wurtzite AlN with Y on 16.7% of the cation sites, stress-free, one quasi-random Al40Y8N48 cell, uniform polarization reversal through the layered hexagonal structure
functional: DFT (PBEsol)
remark: the same calculation in r2SCAN+rVV10 missed its lab check; real films switch at far lower fields
intrinsic coercive field from the maximum slope of the switching path, forward: 22.9 MV/cm
intrinsic coercive field from the maximum slope of the switching path, backward: 22.6 MV/cm

polar orthorhombic ZrO₂ whose cation sites are 3.12% La and 3.12% Ga, with 1.56% of the O sites vacant to compensate, zero pressure, single Zr₃₀LaGaO₆₃ SQS realization, uniform (no nucleation or domain walls) switching via Pbcm with through-plane O displacement past the cations
functional: r2SCAN+rVV10
remark: this method missed its lab check; real films switch at far lower fields
intrinsic coercive field from the maximum slope of the switching path, forward: 13.6 MV/cm
intrinsic coercive field from the maximum slope of the switching path, backward: 13.3 MV/cm

polar orthorhombic Hf₀.₅Zr₀.₅O₂ whose cation sites are 3.12% La and 3.12% Sc, with 1.56% of the O sites vacant to compensate, fully relaxed, one Hf₁₅Zr₁₅LaScO₆₃ SQS, uniform switching through the tetragonal P4_2/nmc structure
functional: r2SCAN+rVV10
remark: this method missed its lab check; the tetragonal structure is distorted; real films switch at far lower fields
intrinsic coercive field from the maximum slope of the switching path, forward: 16.1 MV/cm
intrinsic coercive field from the maximum slope of the switching path, backward: 10.6 MV/cm

noncentrosymmetric orthorhombic Pca2₁ polymorph of Hf₀.₅Zr₀.₅O₂, Hf₁₆Zr₁₆O₆₄ SQS (one configuration), (111) film strained biaxially by +3%, collective polarization reversal, anions crossing the cation planes, Pbcm-mediated
functional: r2SCAN meta-GGA
remark: the same calculation in r2SCAN+rVV10 missed its lab check; real films switch at far lower fields
intrinsic coercive field from the maximum slope of the switching path, forward: 16.9 MV/cm
intrinsic coercive field from the maximum slope of the switching path, backward: 17.0 MV/cm

polar orthorhombic (Pca21) Hf0.75Zr0.25O2 with uncompensated vacancies on 3.12% of the O sites, stress-free, one quasi-random Hf24Zr8O62 cell, uniform polarization reversal with oxygen crossing the cation planes, through Pbcm
functional: r2SCAN meta-GGA
remark: the same calculation in r2SCAN+rVV10 missed its lab check; real films switch at far lower fields
intrinsic coercive field from the maximum slope of the switching path, forward: 16.3 MV/cm
intrinsic coercive field from the maximum slope of the switching path, backward: 16.2 MV/cm

Hf₀.₅Zr₀.₅O₂ with tungsten on 6.25% of its cation sites and charge-compensating vacancies on 3.12% of its cation sites, in the polar orthorhombic Pca2_1 phase, σ = 0, one Zr₁₅Hf₁₄W₂O₆₄ SQS supercell, coherent polarization reversal with polar/spacer layer exchange
functional: DFT (PBEsol)
remark: the same calculation in r2SCAN+rVV10 missed its lab check; another path to the same state is lower; real films switch at far lower fields
intrinsic coercive field from the maximum slope of the switching path, forward: 13.4 MV/cm
intrinsic coercive field from the maximum slope of the switching path, backward: 13.2 MV/cm

vacancy-compensated Ba-doped Pca2₁ ZrO₂, Ba on 9.38% of cation sites and vacancies on 4.69% of O sites, zero pressure, single Zr₂₉Ba₃O₆₁ SQS realization, uniform (no nucleation or domain walls) switching via Pbcm with through-plane O displacement past the cations
functional: r2SCAN+rVV10
remark: this method missed its lab check; the polar phase is strongly distorted; includes an atom's hop to another site; real films switch at far lower fields
intrinsic coercive field from the maximum slope of the switching path, forward: 20.6 MV/cm
intrinsic coercive field from the maximum slope of the switching path, backward: 13.1 MV/cm

wurtzite Al0.75Sc0.25N with Ca on 2.08% of the cation sites and Zr on 2.08% of the cation sites, stress-free, one quasi-random Al34Sc12ZrCaN48 cell, uniform polarization reversal through the layered hexagonal structure
functional: DFT (PBEsol)
remark: the same calculation in r2SCAN+rVV10 missed its lab check; real films switch at far lower fields
intrinsic coercive field from the maximum slope of the switching path, forward: 12.9 MV/cm
intrinsic coercive field from the maximum slope of the switching path, backward: 12.0 MV/cm

Ca-substituted polar orthorhombic HfO₂ with Ca on 3.12% of cation sites, having compensating vacancies on 1.56% and uncompensated vacancies on 1.56% of its O sites, fully relaxed, one Hf₃₁CaO₆₂ SQS, uniform switching through the tetragonal P4_2/nmc structure
functional: r2SCAN meta-GGA
remark: the same calculation in r2SCAN+rVV10 missed its lab check; real films switch at far lower fields
intrinsic coercive field from the maximum slope of the switching path, forward: 15.5 MV/cm
intrinsic coercive field from the maximum slope of the switching path, backward: 12.5 MV/cm

vacancy-compensated Ca-doped Pca2₁ ZrO₂, Ca on 3.12% of cation sites and vacancies on 1.56% of O sites, Zr₃₁CaO₆₃ SQS (one configuration), (111) film strained biaxially by -3%, collective polarization reversal, anions crossing the cation planes, Pbcm-mediated
functional: DFT (PBEsol)
remark: the same calculation in r2SCAN+rVV10 missed its lab check; real films switch at far lower fields
intrinsic coercive field from the maximum slope of the switching path, forward: 13.0 MV/cm
intrinsic coercive field from the maximum slope of the switching path, backward: 15.9 MV/cm

Sc/Ta co-substituted Pca2₁ Hf₀.₅Zr₀.₅O₂ (Sc on 3.12% of cation sites, Ta on 3.12% of cation sites), fully relaxed, one Hf₁₅Zr₁₅ScTaO₆₄ SQS, uniform switching through the tetragonal P4_2/nmc structure
functional: r2SCAN+rVV10
remark: this method missed its lab check; real films switch at far lower fields
intrinsic coercive field from the maximum slope of the switching path, forward: 14.8 MV/cm
intrinsic coercive field from the maximum slope of the switching path, backward: 15.0 MV/cm

vacancy-compensated Ba-doped Pca2₁ HfO₂, Ba on 3.12% of cation sites and vacancies on 1.56% of O sites, Hf₃₁BaO₆₃ SQS (one configuration), (001) film strained biaxially by -3%, collective polarization reversal, anions crossing the cation planes, Pbcm-mediated
functional: DFT (PBEsol)
remark: the same calculation in r2SCAN+rVV10 missed its lab check; real films switch at far lower fields
intrinsic coercive field from the maximum slope of the switching path, forward: 21.9 MV/cm
intrinsic coercive field from the maximum slope of the switching path, backward: 18.9 MV/cm

Mg/Si co-substituted wurtzite GaN with cation-site fractions of 12.5% Mg and 12.5% Si, σ = 0, Ga₃₆Mg₆Si₆N₄₈ SQS (one configuration), homogeneous P reversal, wurtzite → h-BN-like → inverted wurtzite
functional: r2SCAN+rVV10
remark: this method missed its lab check; real films switch at far lower fields
intrinsic coercive field from the maximum slope of the switching path, forward: 42.7 MV/cm
intrinsic coercive field from the maximum slope of the switching path, backward: 42.7 MV/cm

vacancy-compensated Lu-doped Pca2₁ HfO₂, Lu on 18.8% of cation sites and vacancies on 4.69% of O sites, σ = 0, one Hf₂₆Lu₆O₆₁ SQS supercell, coherent polarization reversal with polar/spacer layer exchange
functional: r2SCAN meta-GGA
remark: the same calculation in r2SCAN+rVV10 missed its lab check; the polar phase is strongly distorted; a more distorted form of the stress-free polar phase is lower; real films switch at far lower fields
intrinsic coercive field from the maximum slope of the switching path, forward: 8.5 MV/cm
intrinsic coercive field from the maximum slope of the switching path, backward: 2.2 MV/cm

vacancy-compensated Ca-doped Pca2₁ Hf₀.₅Zr₀.₅O₂, Ca on 3.12% of cation sites and vacancies on 1.56% of O sites, (001) film, -1% biaxial strain, Zr₁₆Hf₁₅CaO₆₃ SQS cell, homogeneous polarization switching with polar and spacer layers interchanged
functional: r2SCAN meta-GGA
remark: the same calculation in r2SCAN+rVV10 missed its lab check; real films switch at far lower fields
intrinsic coercive field from the maximum slope of the switching path, forward: 10.4 MV/cm
intrinsic coercive field from the maximum slope of the switching path, backward: 9.7 MV/cm

wurtzite GaN with Gd on 8.33% of the cation sites, (0001) film at +1% biaxial strain, one quasi-random Ga44Gd4N48 cell, uniform polarization reversal through the layered hexagonal structure
functional: r2SCAN meta-GGA
remark: the same calculation in r2SCAN+rVV10 missed its lab check; real films switch at far lower fields
intrinsic coercive field from the maximum slope of the switching path, forward: 38.4 MV/cm
intrinsic coercive field from the maximum slope of the switching path, backward: 38.3 MV/cm

vacancy-compensated Sc-doped Pca2₁ ZrO₂, Sc on 6.25% of cation sites and vacancies on 1.56% of O sites, (001) film, -1% biaxial strain, Zr₃₀Sc₂O₆₃ SQS cell, homogeneous polarization switching with polar and spacer layers interchanged
functional: r2SCAN meta-GGA
remark: the same calculation in r2SCAN+rVV10 missed its lab check; real films switch at far lower fields
intrinsic coercive field from the maximum slope of the switching path, forward: 8.3 MV/cm
intrinsic coercive field from the maximum slope of the switching path, backward: 6.9 MV/cm

Y/F co-substituted polar orthorhombic ZrO₂, Y at 3.12% of the cation sublattice and F at 1.56% of the anion sublattice, zero pressure, single Zr₃₁YO₆₃F SQS realization, uniform (no nucleation or domain walls) switching via Pbcm with through-plane O displacement past the cations
functional: DFT (PBEsol)
remark: the same calculation in r2SCAN+rVV10 missed its lab check; real films switch at far lower fields
intrinsic coercive field from the maximum slope of the switching path, forward: 14.3 MV/cm
intrinsic coercive field from the maximum slope of the switching path, backward: 14.3 MV/cm

polar orthorhombic HfO₂ whose cation sites are 12.5% Y and 6.25% Ce, with 3.12% of the O sites vacant to compensate, zero pressure, single Hf₂₆Y₄Ce₂O₆₂ SQS realization, uniform (no nucleation or domain walls) switching via Pbcm with through-plane O displacement past the cations
functional: DFT (PBEsol)
remark: the same calculation in r2SCAN+rVV10 missed its lab check; the polar phase is strongly distorted; real films switch at far lower fields
intrinsic coercive field from the maximum slope of the switching path, forward: 26.7 MV/cm
intrinsic coercive field from the maximum slope of the switching path, backward: 25.7 MV/cm

vacancy-compensated Y-doped Pca2₁ ZrO₂, Y on 6.25% of cation sites and vacancies on 1.56% of O sites, fully relaxed, one Zr₃₀Y₂O₆₃ SQS, uniform switching through the tetragonal P4_2/nmc structure
functional: DFT-LDA
remark: the same calculation in r2SCAN+rVV10 missed its lab check; real films switch at far lower fields
intrinsic coercive field from the maximum slope of the switching path, forward: 8.6 MV/cm
intrinsic coercive field from the maximum slope of the switching path, backward: 8.0 MV/cm

vacancy-compensated Y-doped Pca2₁ ZrO₂, Y on 6.25% of cation sites and vacancies on 1.56% of O sites, (111) film, 0% biaxial strain, Zr₃₀Y₂O₆₃ SQS cell, homogeneous polarization switching with polar and spacer layers interchanged
functional: r2SCAN meta-GGA
remark: the same calculation in r2SCAN+rVV10 missed its lab check; real films switch at far lower fields
intrinsic coercive field from the maximum slope of the switching path, forward: 7.2 MV/cm
intrinsic coercive field from the maximum slope of the switching path, backward: 5.6 MV/cm

polar orthorhombic (Pca21) ZrO₂ with Ce on 6.25% of the cation sites, (001) film, 0% biaxial strain, Zr₃₀Ce₂O₆₄ SQS cell, homogeneous polarization switching with polar and spacer layers interchanged
functional: DFT (PBEsol)
remark: the same calculation in r2SCAN+rVV10 missed its lab check; real films switch at far lower fields
intrinsic coercive field from the maximum slope of the switching path, forward: 8.7 MV/cm
intrinsic coercive field from the maximum slope of the switching path, backward: 8.2 MV/cm

wurtzite GaN in which Mg replaces 8.33% of the cations and O replaces 8.33% of the anions, σ = 0, Ga₄₄Mg₄N₄₄O₄ SQS (one configuration), homogeneous P reversal, wurtzite → h-BN-like → inverted wurtzite
functional: DFT (PBEsol)
remark: the same calculation in r2SCAN+rVV10 missed its lab check; real films switch at far lower fields
intrinsic coercive field from the maximum slope of the switching path, forward: 37.1 MV/cm
intrinsic coercive field from the maximum slope of the switching path, backward: 36.9 MV/cm

wurtzite-structure GaN with 6.25% anion-site occupancy by oxygen and 2.08% charge-compensating metal-site vacancies, Ga₄₇N₄₅O₃ cell at zero stress, uniform ferroelectric switching through the h-BN-like structure
functional: r2SCAN meta-GGA
remark: the same calculation in r2SCAN+rVV10 missed its lab check; real films switch at far lower fields
intrinsic coercive field from the maximum slope of the switching path, forward: 39.7 MV/cm
intrinsic coercive field from the maximum slope of the switching path, backward: 39.7 MV/cm